{"compound": "ferroelectric orthorhombic HfO2", "system": "point defect W_Hf, charge -3, spin 1/2, about C1 symmetry, nucleus: Hf with 7 O at 2.03 to 2.28 Å, 3.04 Å from the atom with the most spin", "method": "PBEsol on HSE06 geometries", "remark": "the electron may be partly the host's own", "local spin population from Voronoi analysis [electrons]": 0.011}
{"compound": "4H-SiC", "space_group": "P63mc", "system": "F on C's site next to vanadium (V, which isn't a vacancy) on Si's site, 4H polytype, charge +3, spin 1/2, on the quasi-cubic site of C and the quasi-cubic site of Si, about C1 symmetry, nucleus: F with 1 Si at 1.82 Å, part of the defect, 2.82 Å from the atom with the most spin", "method": "DD-PBE0 on HSE06 geometries", "local spin population from Voronoi analysis [electrons]": 0.003}